Crystal  System  Theory  Remark  Result
Cu (111), bare  Hf(NO3)4 adsorbed on a full inhibitor layer of aniline (bound by aniline → C6H6N* + ½ H2; 5.4 per nm²), surface cell area 1.48 nm², p = 10 Pa  transition-state theory on r2SCAN+rVV10  not checked against measurements; with estimated vibrations  log10 of the equilibrium fractional coverage by the intact molecule, ignoring reactions (250 °C) -10.0
a-SiO2 with a surface OH coverage of 4.1 per nm²  (cyclopentadienyl)tris(dimethylamido)hafnium adsorbed, surface cell area 1.45 nm², p = 10 Pa  transition-state theory on rev-vdW-DF2//r2SCAN+rVV10  not checked against measurements; one patch of a glass that a learned potential made; the slab has a lower form  log10 of the equilibrium fractional coverage by the intact molecule, ignoring reactions (250 °C) -6.3
a-Si3N4 with 4.3 NH2/nm² and 4.3 NH/nm²  tetrakis(dimethylamido)hafnium adsorbed on a full inhibitor layer of butyltrihydroxysilane (bound by Si(nBu)(OH)3 + NH2* → SiC4H11O3* + NH3; 3.4 per nm²), surface cell area 1.16 nm², p = 10 Pa  transition-state theory on rev-vdW-DF2//r2SCAN+rVV10  not checked against measurements; one patch of a glass that a learned potential made; the slab has a lower form; with estimated vibrations  log10 of the equilibrium fractional coverage by the intact molecule, ignoring reactions (250 °C) -9.7
bare Mo(110)  HfCl4 adsorbed on a full inhibitor layer of (dimethylamino)trimethylsilane (bound by SiMe3(NMe2) → SiC5H14N* + ½ H2; 2.0 per nm²), 1.54 nm² cell, gas at 10 Pa  transition-state theory on rev-vdW-DF2//r2SCAN+rVV10  not checked against measurements; it binds more strongly between the inhibitors; with estimated vibrations  log10 of the equilibrium fractional coverage by the intact molecule, ignoring reactions (250 °C) -9.9
bare W(110)  isopropoxodimethylaluminium adsorbed on a full inhibitor layer of acetylacetone (enol) (bound by Hacac → C5H7O2* + ½ H2; 2.7 per nm²), less one molecule per cell,, 1.48 nm² cell, gas at 10 Pa  transition-state theory on r2SCAN+rVV10  not checked against measurements; with estimated vibrations  log10 of the equilibrium fractional coverage by the intact molecule, ignoring reactions (250 °C) 0.0
a-Ta2O5 with a surface OH coverage of 4.7 per nm²  MoCl5 adsorbed on a full inhibitor layer of acetylacetone (enol) (bound by Hacac + OH* → C5H7O2* + H2O; 3.1 per nm²), surface cell area 1.27 nm², p = 10 Pa  transition-state theory on optB88-vdW//r2SCAN+rVV10  not checked against measurements; one patch of a glass that a learned potential made; the slab has a lower form; with estimated vibrations  log10 of the equilibrium fractional coverage by the intact molecule, ignoring reactions (400 °C) -5.2
TiN (100), bare  bis(ethylcyclopentadienyl)ruthenium adsorbed on a full inhibitor layer of trichloro(propyl)silane (bound by Si(nPr)Cl3 → SiC3H7Cl2* + Cl*; 1.7 per nm²), surface cell area 1.78 nm², p = 10 Pa  transition-state theory on optB88-vdW//r2SCAN+rVV10  not checked against measurements; with estimated vibrations  log10 of the equilibrium fractional coverage by the intact molecule, ignoring reactions (250 °C) -4.5
silicon (100) surface, 2×1 dimer reconstruction, with one chlorine atom on each dimer atom  SiH3Cl adsorbed, surface cell area 1.18 nm², p = 10 Pa  transition-state theory on rev-vdW-DF2//r2SCAN+rVV10  not checked against measurements  log10 of the equilibrium fractional coverage by the intact molecule, ignoring reactions (250 °C) -9.5
bare TiSi2 (C54) (001)  dicarbonyl(cyclopentadienyl)(ethyl)ruthenium adsorbed, surface cell area 1.57 nm², p = 10 Pa  transition-state theory on rev-vdW-DF2//r2SCAN+rVV10  not checked against measurements; includes a rearrangement of the surface; the adsorbed molecule has a nearly broken bond; the slab has a lower form  log10 of the equilibrium fractional coverage by the intact molecule, ignoring reactions (250 °C) 0.0
amorphous WO3 with 4.1 OH/nm² (model of the native oxide on W)  aniline adsorbed, surface cell area 1.46 nm², p = 10 Pa  transition-state theory on r2SCAN+rVV10  not checked against measurements; one patch of a glass that a learned potential made  log10 of the equilibrium fractional coverage by the intact molecule, ignoring reactions (250 °C) -3.7
Cu2O(100) with 5.6×10¹⁴ cm⁻² bridging OH (copper native oxide model)  tetrakis(dimethylamido)hafnium adsorbed on a full inhibitor layer of acetylacetone (enol) (bound by Hacac + OH* → C5H7O2* + H2O; 2.8 per nm²), surface cell area 1.43 nm², p = 10 Pa  transition-state theory on r2SCAN+rVV10  not checked against measurements; with estimated vibrations  log10 of the equilibrium fractional coverage by the intact molecule, ignoring reactions (250 °C) -10.1
amorphous HfO2 with 6.7 OH per nm²  acetic acid adsorbed, 1.19 nm² cell, gas at 10 Pa  transition-state theory on ωB97M-V//r2SCAN+rVV10  not checked against measurements; one patch of a glass that a learned potential made  log10 of the equilibrium fractional coverage by the intact molecule, ignoring reactions (250 °C) -1.1